We ran DFT (PBE) on alpha-GaPO4 in P3121 (+1.2% biaxial strain in the (0001) plane) (remark: doubtful) and found that its hole mass (harmonic mean over directions) is 5.865 m_e. When ScSb3Se3Te3 in R3m is calculated with optB88-vdW, the hole mass (harmonic mean over directions) is 0.512 m_e. When WSTe in R3m, No. 160 (pressure: 2 GPa) is calculated with PBE+D3(BJ), the hole mass (harmonic mean over directions) is 0.728 m_e. We ran DFT (PBEsol) on YGaAlN₃ in Cm, No. 8 and found that its hole mass (harmonic mean over directions) is 1.286 m_e and its energy relative to the Cc order is 0.791 meV/atom. When a nanosheet of Sb₂SeTe₂ is calculated with DFT (PBEsol), the hole mass (harmonic mean over directions) is 0.332 m_e. When Al4Sb3P in P-43m (+3% uniaxial strain along [111]) is calculated with WC, the hole mass (harmonic mean over directions) is 0.182 m_e, the energy relative to the unstrained cell is 7.599 meV/atom and the uniaxial stress, positive in tension is 2.990 GPa. When CsAu₃S₂ in P3̄m1, No. 164 is calculated with DFT (PBE), the hole mass (harmonic mean over directions) is 0.675 m_e. When Ga₃PAs₂ in Cm, No. 8 (+2.4% strain along [001], no Poisson relaxation) is calculated with GLLB-SC, the hole mass (harmonic mean over directions) is 0.135 m_e. We ran PBE+D3(BJ) on HfSSe in C2/m, No. 12 (shear strain of +1.2% between the [010] and [100] directions) and found that its hole mass (harmonic mean over directions) is 0.309 m_e, its energy relative to the unstrained cell is 0.154 meV/atom and its shear stress is 0.215 GPa. We ran DFT-LDA on YSc₂Ga₃N₆ in C2, No. 5 (in the YSc₂Al₃N₆ lattice) and found that its hole mass (harmonic mean over directions) is 0.471 m_e. When SrCaTi₂O₆ in P4mm, No. 99 (in the SrPbTi₂O₆ lattice) is calculated with PBE+U (remark: doubtful), the hole mass (harmonic mean over directions) is 1.408 m_e. When h-BN (pressure: 1 GPa) is calculated with DFT (PBE) (remark: doubtful), the hole mass (harmonic mean over directions) is 0.920 m_e. We ran r2SCAN meta-GGA on HfTi₂VO₈ in Pm, No. 6 (remark: doubtful) and found that its hole mass (harmonic mean over directions) is 3.213 m_e. When Mg₂TiGeO₆ in R3, No. 146 (-0.8% (0001) biaxial strain) is calculated with DFT (PBE), the hole mass (harmonic mean over directions) is 1.532 m_e, the energy relative to the unstrained cell is 1.827 meV/atom and the mean in-plane stress, positive in tension is -3.253 GPa. We ran DFT (PBE) on KNaI₂ in R3̄m, No. 166 and found that its hole mass (harmonic mean over directions) is 0.923 m_e. When ScGa2Al2N5 in R3m (at 2.5 GPa) is calculated with DFT (PBEsol), the hole mass (harmonic mean over directions) is 0.689 m_e. We ran DFT (PBEsol) on a nanosheet of ZnHgBr₄ (under an in-plane biaxial strain of +2.4%) and found that its hole mass (harmonic mean over directions) is 0.863 m_e, its energy relative to the unstrained cell is 6.005 meV/atom and its mean in-plane stress, positive in tension is 0.977 N/m. We ran DFT (PBE) on Li₂Si₂O₅ in Ccc2, No. 37 (remark: doubtful) and found that its hole mass (harmonic mean over directions) is 3.550 m_e. We ran DFT (PBEsol) on LuAlHfO₅ in Amm2, No. 38 and found that its hole mass (harmonic mean over directions) is 1.747 m_e. We ran DFT (PBE) on Al4PAs3 in Pmm2 (remark: doubtful) and found that its hole mass (harmonic mean over directions) is 0.268 m_e. We ran DFT (PBE) on InGaAl₂N₄ in P3m1, No. 156 (+1% (112̄0) biaxial strain) and found that its hole mass (harmonic mean over directions) is 0.711 m_e. When CdCl2 in R-3m (+2% biaxial strain in the (0001) plane) is calculated with revPBE+D3(BJ) (remark: doubtful), the hole mass (harmonic mean over directions) is 1.276 m_e. We ran optB88-vdW on In₂GaAlO₆ in R3, No. 146 (uniaxial [0001] strain of -1%) and found that its hole mass (harmonic mean over directions) is 1.742 m_e. We ran r2SCAN meta-GGA on Sr₂ZrTiO₆ in Fm3̄m, No. 225 (+2% (111) biaxial strain) and found that its hole mass (harmonic mean over directions) is 1.273 m_e, its energy relative to the unstrained cell is 10.05 meV/atom and its mean in-plane stress, positive in tension is 6.298 GPa.